Simulation summary

The bound Cl–vacancy pair, with the vacancy on the W site, in tungsten mononitride (WN) (Pm-3m, No. 221) (Cl next to 3 W and 7 N, host N displaced off the lattice sites) was studied in r2SCAN+rVV10 on rescaled r2SCAN geometries (remark: not checked against measurements; the lowest interstitial has a host atom off its site, which may take a high barrier to reach; in the undisturbed crystal it would dissolve less, bind to vacancies much more strongly and perhaps move faster), where its E$_b$ of interstitial Cl to the vacancy (no ZPE, E$_b$ > 0 for attraction) equals 4.10 eV and its E$_b$(Cl–vacancy) for interstitial Cl (positive = bound, incl. r²SCAN ZPE) equals 4.11 eV.